At the HSE06 level, oxygen replacing phosphorus in ordered InAs0.25P0.75 (P-43m) (an ordered alloy, with the pure elements as reservoirs) (remark: not checked against measurements) shows a defect formation energy E^f for a mid-gap Fermi level of -0.65 eV, a lowest-formation-energy charge state at midgap of 1 e, a formation energy (charge +1, Fermi level at VBM) of -1.22 eV, a formation energy (charge 0, Fermi level at VBM) of -0.21 eV and a formation energy (charge -1, Fermi level at VBM) of 0.84 eV.
According to rev-vdW-DF2 with HSE06 band edges, potassium replacing silicon in alpha-trisilicon tetranitride (on the 6c site with 4 N neighbours at a mean 1.74 Å, with the pure elements as reservoirs) (remark: not converged with the cell's size; not checked against measurements) has a defect formation energy E^f for a mid-gap Fermi level of 6.40 eV and a lowest-formation-energy charge state at midgap of -1 e.
At the rev-vdW-DF2 with HSE06 band edges level, carbon replacing germanium in zincblende Ge0.5Si0.5 (with the pure elements as reservoirs) (remark: not checked against measurements) shows a defect formation energy E^f for a mid-gap Fermi level of 1.27 eV and a lowest-formation-energy charge state at midgap of 0.00 e.
At the rev-vdW-DF2 with HSE06 band edges level, cobalt in an interstitial position in zincblende boron nitride (with the pure elements as reservoirs) (remark: a lower state may be missing; not checked against measurements) shows a defect formation energy E^f for a mid-gap Fermi level of 12.86 eV and a lowest-formation-energy charge state at midgap of 1 e.
At the rev-vdW-DF2 with HSE06 band edges level, silver replacing molybdenum in molybdenite (molybdenum(IV) sulfide) (P63/mmc) (with the pure elements as reservoirs) (remark: not checked against measurements) shows a defect formation energy E^f for a mid-gap Fermi level of 6.54 eV and a lowest-formation-energy charge state at midgap of -1 e.
According to HSE06, yttrium replacing hafnium in t-hafnium dioxide (with the pure elements as reservoirs) (remark: a hybrid suits this metal reservoir poorly; not checked against measurements) has a defect formation energy E^f for a mid-gap Fermi level of 0.32 eV, a lowest-formation-energy charge state at midgap of -1 e and a formation energy (charge -1, Fermi level at VBM) of 3.47 eV.
At the HSE06 level, Re on Si's site in 3C-SiC (F-43m) (with the pure elements as reservoirs) (remark: a hybrid suits this metal reservoir poorly; not checked against measurements) shows a defect formation energy E^f for a mid-gap Fermi level of 4.05 eV, a lowest-formation-energy charge state at midgap of 1 e, a formation energy (charge +2, Fermi level at VBM) of 2.62 eV, a formation energy (charge +1, Fermi level at VBM) of 2.94 eV and a formation energy (charge 0, Fermi level at VBM) of 5.01 eV.
According to rev-vdW-DF2 with HSE06 band edges, fluorine on a lattice site in carbon (Fd-3m) (with the pure elements as reservoirs) (remark: not checked against measurements) has a defect formation energy E^f for a mid-gap Fermi level of 7.15 eV and a lowest-formation-energy charge state at midgap of 0.00 e.
According to r2SCAN with HSE06 band edges, scandium replacing gallium in alpha-gallia (R-3c) (with the pure elements as reservoirs) (remark: not checked against measurements) has a defect formation energy E^f for a mid-gap Fermi level of -3.99 eV and a lowest-formation-energy charge state at midgap of 0.00 e.
According to r2SCAN with HSE06 band edges, Cd on Bi's site in Aurivillius-phase SrBi2Ta2O9 (Cmc21) (with the pure elements as reservoirs) (remark: not checked against measurements) has a defect formation energy E^f for a mid-gap Fermi level of 1.08 eV and a lowest-formation-energy charge state at midgap of -1 e.
According to r2SCAN+rVV10 with HSE06 band edges, indium replacing molybdenum in 2H-molybdenum(IV) telluride (with the pure elements as reservoirs) (remark: not checked against measurements) has a defect formation energy E^f for a mid-gap Fermi level of 2.99 eV and a lowest-formation-energy charge state at midgap of -1 e.
At the r2SCAN+rVV10 with HSE06 band edges level, zinc in an interstitial position in ordered In0.75Al0.25As (P-43m) (an ordered alloy, with the pure elements as reservoirs) (remark: a lower state may be missing; not checked against measurements) shows a defect formation energy E^f for a mid-gap Fermi level of 1.06 eV and a lowest-formation-energy charge state at midgap of 2 e.
At the HSE06 level, nitrogen replacing selenium in wurtzite cadmium(II) selenide (P63mc) (with the pure elements as reservoirs) (remark: a lower state may be missing; not checked against measurements) shows a defect formation energy E^f for a mid-gap Fermi level of 3.90 eV, a lowest-formation-energy charge state at midgap of -1 e, a formation energy (charge +2, Fermi level at VBM) of 4.25 eV, a formation energy (charge 0, Fermi level at VBM) of 4.29 eV and a formation energy (charge -1, Fermi level at VBM) of 4.69 eV.
At the HSE06 level, hydrogen in an interstitial position in rhombohedral perovskite lanthanum aluminum oxide (with the pure elements as reservoirs) (remark: a lower state may be missing; not checked against measurements) shows a defect formation energy E^f for a mid-gap Fermi level of 1.04 eV, a lowest-formation-energy charge state at midgap of 1 e and a formation energy (charge +1, Fermi level at VBM) of -1.67 eV.
According to HSE06, arsenic replacing silicon in zircon-type hafnium orthosilicate (with the pure elements as reservoirs) (remark: not checked against measurements) has a defect formation energy E^f for a mid-gap Fermi level of 6.00 eV, a lowest-formation-energy charge state at midgap of 1 e, a formation energy (charge +1, Fermi level at VBM) of 2.39 eV and a formation energy (charge -1, Fermi level at VBM) of 11.36 eV.
At the rev-vdW-DF2 with HSE06 band edges level, aluminum in an interstitial position in alpha-quartz silicon dioxide (with the pure elements as reservoirs) (remark: a lower state may be missing; not checked against measurements) shows a defect formation energy E^f for a mid-gap Fermi level of 1.91 eV and a lowest-formation-energy charge state at midgap of 1 e.
According to rev-vdW-DF2 with HSE06 band edges, sodium replacing yttrium in YAG (yttrium aluminum garnet) (Ia-3d) (with the pure elements as reservoirs) (remark: not checked against measurements) has a defect formation energy E^f for a mid-gap Fermi level of 6.40 eV and a lowest-formation-energy charge state at midgap of -2 e.
According to HSE06, In on Cu's site in Cu2O (Pn-3m) (with the pure elements as reservoirs) (remark: not checked against measurements) has a defect formation energy E^f for a mid-gap Fermi level of 0.92 eV, a lowest-formation-energy charge state at midgap of 0.00 e, a formation energy (charge +1, Fermi level at VBM) of 0.36 eV and a formation energy (charge 0, Fermi level at VBM) of 0.92 eV.
At the r2SCAN+rVV10 with HSE06 band edges level, hydrogen replacing antimony in zincblende gallium(III) antimonide (F-43m) (with the pure elements as reservoirs) (remark: an unsure finite-size correction; not checked against measurements) shows a defect formation energy E^f for a mid-gap Fermi level of 2.79 eV and a lowest-formation-energy charge state at midgap of -2 e.
At the HSE06 level, sodium in an interstitial position in monoclinic arsenic(III) selenide (with the pure elements as reservoirs) (remark: a lower state may be missing; not checked against measurements) shows a defect formation energy E^f for a mid-gap Fermi level of -1.24 eV, a lowest-formation-energy charge state at midgap of 1 e and a formation energy (charge +1, Fermi level at VBM) of -2.27 eV.
According to HSE06, phosphorus replacing oxygen in wurtzite beryllia (P63mc) (with the pure elements as reservoirs) (remark: not checked against measurements) has a defect formation energy E^f for a mid-gap Fermi level of 10.71 eV, a lowest-formation-energy charge state at midgap of -1 e, a formation energy (charge +2, Fermi level at VBM) of 5.15 eV, a formation energy (charge +1, Fermi level at VBM) of 8.00 eV, a formation energy (charge 0, Fermi level at VBM) of 11.16 eV and a formation energy (charge -1, Fermi level at VBM) of 15.50 eV.
At the HSE06 level, boron replacing arsenic in CuAu-ordered Ga0.5Al0.5As (P-4m2) (an ordered alloy, with the pure elements as reservoirs) (remark: not checked against measurements) shows a defect formation energy E^f for a mid-gap Fermi level of 2.83 eV, a lowest-formation-energy charge state at midgap of -2 e, a formation energy (charge 0, Fermi level at VBM) of 3.84 eV, a formation energy (charge -1, Fermi level at VBM) of 4.12 eV and a formation energy (charge -2, Fermi level at VBM) of 4.67 eV.
At the HSE06 level, nickel replacing yttrium in YAl3N4 (Cm) (an ordered alloy, with the pure elements as reservoirs) (remark: a hybrid suits this metal reservoir poorly; not checked against measurements) shows a defect formation energy E^f for a mid-gap Fermi level of 2.94 eV, a lowest-formation-energy charge state at midgap of -1 e, a formation energy (charge +4, Fermi level at VBM) of 1.83 eV, a formation energy (charge +3, Fermi level at VBM) of 1.95 eV, a formation energy (charge +1, Fermi level at VBM) of 2.44 eV and a formation energy (charge 0, Fermi level at VBM) of 2.98 eV.
At the HSE06 level, zirconium replacing aluminum in ordered Sc0.125Al0.875N (Cm) (an ordered alloy, on the 2a site with 4 N neighbours at a mean 1.91 Å, with the pure elements as reservoirs) (remark: a hybrid suits this metal reservoir poorly; not checked against measurements) shows a defect formation energy E^f for a mid-gap Fermi level of 0.17 eV, a lowest-formation-energy charge state at midgap of 1 e, a formation energy (charge +1, Fermi level at VBM) of -2.52 eV, a formation energy (charge 0, Fermi level at VBM) of 1.77 eV and a formation energy (charge -1, Fermi level at VBM) of 6.51 eV.
At the r2SCAN with HSE06 band edges level, zirconium replacing yttrium in cubic yttrium(III) oxide (Ia-3) (on the 8a site with 6 O neighbours at a mean 2.28 Å, with the pure elements as reservoirs) (remark: not checked against measurements) shows a defect formation energy E^f for a mid-gap Fermi level of -0.35 eV and a lowest-formation-energy charge state at midgap of 1 e.
At the rev-vdW-DF2 with HSE06 band edges level, hafnium replacing tin in ordered inverse spinel dizinc stannate (P4122) (with the pure elements as reservoirs) (remark: not checked against measurements) shows a defect formation energy E^f for a mid-gap Fermi level of -4.92 eV and a lowest-formation-energy charge state at midgap of 0.00 e.
According to HSE06, oxygen replacing arsenic in zincblende indium(III) arsenide (F-43m) (with the pure elements as reservoirs) (remark: not checked against measurements) has a defect formation energy E^f for a mid-gap Fermi level of -0.69 eV, a lowest-formation-energy charge state at midgap of 1 e and a formation energy (charge +1, Fermi level at VBM) of -0.91 eV.
At the rev-vdW-DF2 with HSE06 band edges level, argon in an interstitial position in anosovite-type tritantalum pentanitride (with the pure elements as reservoirs) (remark: a lower state may be missing; not checked against measurements) shows a defect formation energy E^f for a mid-gap Fermi level of 3.24 eV and a lowest-formation-energy charge state at midgap of 0.00 e.
At the r2SCAN with HSE06 band edges level, arsenic replacing selenium in ordered ZnSe0.25S0.75 (P-43m) (an ordered alloy, with the pure elements as reservoirs) (remark: not checked against measurements) shows a defect formation energy E^f for a mid-gap Fermi level of 1.93 eV and a lowest-formation-energy charge state at midgap of -1 e.
At the rev-vdW-DF2 with HSE06 band edges level, hydrogen in an interstitial position in magnesia (Fm-3m) (with the pure elements as reservoirs) (remark: not checked against measurements) shows a defect formation energy E^f for a mid-gap Fermi level of 1.95 eV and a lowest-formation-energy charge state at midgap of 1 e.
At the rev-vdW-DF2 with HSE06 band edges level, antimony replacing selenium in cristobalite-like germanium(IV) selenide (I-42d) (with the pure elements as reservoirs) (remark: not checked against measurements) shows a defect formation energy E^f for a mid-gap Fermi level of 1.22 eV and a lowest-formation-energy charge state at midgap of 0.00 e.
According to r2SCAN with HSE06 band edges, tellurium replacing germanium in ordered Ge0.25Si0.75 (P-4m2) (an ordered alloy, with the pure elements as reservoirs) (remark: not checked against measurements) has a defect formation energy E^f for a mid-gap Fermi level of 1.79 eV and a lowest-formation-energy charge state at midgap of 2 e.